First-principles data

Task: estimate the B3LYP-D4/C-PCM result for the second transition state in the aqueous cleavage of the Si-H bond of Si-H on the dimer of a nine-atom cage cut from Si(100) and capped with H (a cluster model of silicon) by OH⁻ (3 further explicit waters, etchant at 1 mol/L, associative path; at this point: Si-H breaks).
Answer: Si(central)–H(leaving) bond length 2.253 Å and magnitude of the imaginary frequency ν‡ 154 cm-1

Q: What does B3LYP-D4/C-PCM give for the intermediate in the aqueous cleavage of the Si-H bond of Si(SiH3)F2-H (a cluster model of silicon) by F⁻ (3 further explicit waters, etchant at 1 mol/L, associative path; at this point: adduct)?
A: The Si(central)–H(leaving) bond length is 1.506 Å, the internuclear separation R(Si–O) of the new bond is 2.124 Å and the angle between the newly formed bond and the leaving-group bond is 82 degrees.